When LuPd2Sn [Fm-3m] (r2SCAN structure) is calculated with LAK, the Sharvin conductance per unit area through the (001) plane is 0.513 ×10¹⁵ S/m², the Sharvin conductance per unit area through the (110) plane is 0.545 ×10¹⁵ S/m² and the Sharvin conductance per unit area through the (111) plane is 0.562 ×10¹⁵ S/m².